First-principles data

monoclinic Ba2N5W2 (C2/m) | r2SCAN | EFG V_zz (Ba) -11.1 ×10²¹ V/m² | (V_xx − V_yy)/V_zz at the Ba site 0.72 | Ba quadrupolar coupling magnitude 63.3 MHz | highest Ba NQR frequency 34.3 MHz | EFG V_zz (W) 30.3 ×10²¹ V/m² | (V_xx − V_yy)/V_zz at the W site 0.24
CsBa2Al2F11 (I4/mmm) | r²SCAN shifted to the HSE06 gap | static refractive index n(0) 1.45 | optical dielectric constant 2.10 | refractive index at 589 nm 1.46 | optical birefringence (λ → ∞) 0.005 | 589 nm birefringence 0.005 | ν_d 110
trigonal Cl2DyGeY (P3m1) | r²SCAN+rVV10 | DOS effective mass m_d* of the conduction band 1.0 m0 | N_C (300 K) 2.6e+19 per cm³ | energy difference between the first and second conduction bands 2.37 eV | effective hole mass 0.99 m0 | hole density-of-states effective mass 2.4 m0 | valence-band effective DOS at 300 K 9.1e+19 per cm³
orthorhombic LaNi5P3 (Cmcm) | r2SCAN | imaginary part of the dielectric constant due to interband transitions at 0.5 eV 65 | imaginary part of the dielectric constant due to interband transitions at 0.75 eV 41 | imaginary part of the dielectric constant due to interband transitions at 1 eV 33 | imaginary part of the dielectric constant due to interband transitions at 1.25 eV 25 | imaginary part of the dielectric constant due to interband transitions at 1.5 eV 20 | imaginary part of the dielectric constant due to interband transitions at 2 eV 17
tetragonal BaNi2P4 | r2SCAN | cell volume per atom 17.5 A^3/atom
hexagonal BaGa2Ir (P63/mmc) | r2SCAN | cell volume per atom 23.6 A^3/atom
monoclinic FeMn3Nb8O24 (P2) | HSE06 | calculated minimum direct energy gap 2.56 eV
orthorhombic CaLa3Ru (Pmmm) | r2SCAN | cell volume per atom 37.0 A^3/atom